According to r2SCAN, rhombohedral In3GaGe4O14 (space group R-3m, #166) has a reciprocal of the direction-averaged inverse hole effective mass of 2.309 mₑ and a frequency of the highest optical mode at Γ in the computed cell of 840.5 cm^-1.
At the r2SCAN level, orthorhombic PbZn2Te3 (space group Imm2, #44) shows a reciprocal of the direction-averaged inverse hole effective mass of 0.376 mₑ.
At the LDA (VWN) level, rhombohedral PbAs2Te4 (space group R-3m, #166) shows a reciprocal of the direction-averaged inverse hole effective mass of 0.191 mₑ.
According to r2SCAN, triclinic RbScGeBr5Cl (space group P1, #1) (remark: doubtful) has a reciprocal of the direction-averaged inverse hole effective mass of 6.335 mₑ.
According to PBEsol, rhombohedral Ag3AuS2 (space group R32, #155) has a reciprocal of the direction-averaged inverse hole effective mass of 0.823 mₑ, a Voigt–Reuss–Hill shear modulus of 5.92 GPa, a Young's modulus (Voigt–Reuss–Hill average) of 17.16 GPa, a single-crystal elastic constant C11 of 81.63 GPa and a single-crystal elastic constant C12 of 63.94 GPa.
According to r2SCAN, tetragonal Ga4SnSb2Se (space group I-42m, #121) (remark: doubtful: the gap is so narrow that the bands may be inverted) has a reciprocal of the direction-averaged inverse hole effective mass of 0.054 mₑ.
According to PBEsol, trigonal SrMgO2 (space group P3121, #152) has a reciprocal of the direction-averaged inverse hole effective mass of 3.228 mₑ, a Voigt–Reuss–Hill shear modulus of 38.94 GPa, a Young's modulus (Voigt–Reuss–Hill average) of 102.4 GPa, a single-crystal elastic constant C11 of 154.0 GPa and a single-crystal elastic constant C12 of 78.89 GPa.
At the AM05 level, rhombohedral LuZnPO (space group R-3m, #166) shows a reciprocal of the direction-averaged inverse hole effective mass of 0.342 mₑ.